Cu4Mg2Ca (space group I4/mmm), (100) facet, 9.9 Å thin film | r2SCAN (remark: doubtful) | density of states within about 0.2 eV of the Fermi level 0.427 states/eV per atom
melanothallite (Cu2OCl2), substitutional S impurity at the Cl site, with 25% sulfur | SCAN | density of states within about 0.4 eV of the Fermi level 0.521 states/eV per atom
ScBiSb2Se6 (space group Cm), sheet, 2 layers | r²SCAN+D3(BJ) (remark: doubtful) | ionization potential 4.90 eV
Co2La3Si2N3 (space group I4/mmm) | optPBE-vdW | calculated band gap 0.00 eV